DFT results

Within hybrid DFT (HSE06), SnB<sub>2</sub>Se<sub>4</sub> in I422, #97 is found to have a calculated band gap of 2.37 eV.